DFT results

| Crystal | Case | Theory | Remark | Desorption energy of the gaseous product [eV] |
|---|---|---|---|---|
| NH2/NH-terminated β-Si3N4(0001) (6.0 NH2 nm⁻², 6.0 NH nm⁻²) | reaction N-H* + Ta(NtBu)(NEt2)3 → N-Ta(NtBu)(NEt2)2* + HNEt2 (first ligand exchange), 1.50 nm² slab cell | r2SCAN+rVV10 | not checked against measurements; includes a rearrangement after desorption | -0.43 |